Simulation summary

[transition-state theory on r²SCAN+rVV10 (no better than guessing on published processes)] TiN(100) (bare) versus OH-terminated a-SiO2 at 4.1 per nm², initial uptake of ZrCl4 after the inhibitor butanethiol (100 Pa; a layer with a one-molecule gap in each cell wherever it stays), P_prec = 10 Pa (remark: this method missed its lab check on sticking probabilities; first steps on ideal surfaces, not a film's selectivity; one patch of a glass that a learned potential made; the slab has a lower form; this approach missed its lab check on selectivity; uptake on TiN(100) is rough): log10 of the uptake rate on TiN(100) over that on SiO2 (150 °C) = -14.3, log10 of the uptake rate on TiN(100) over that on SiO2 (250 °C) = -12.5, log10 of the uptake rate on TiN(100) over that on SiO2 (350 °C) = -11.3